Computed values

[r2SCAN+rVV10] Sc/F co-substituted tetragonal ZrO₂ of space group P42/nmc, with Sc on 12.5% of cation sites and F on 6.25% of anion sites, 0 GPa, Zr₂₈Sc₄O₆₀F₄ quasirandom supercell, single configuration (remark: this method missed its lab check): energy relative to the polar Pca21 phase = 34.3 meV per formula unit